DFT results

compound, space group, system, theory, surface energy [J/m²]
Fe2La2O7, Fd-3m, "(110) slab, half a layer of O termination above half a layer of LaFe, half a layer of O and LaFeO3", r2SCAN, 0.49
CaO2V, R-3m, "(21-34) slab, CaO2V termination above CaO2V", r2SCAN+U, 1.54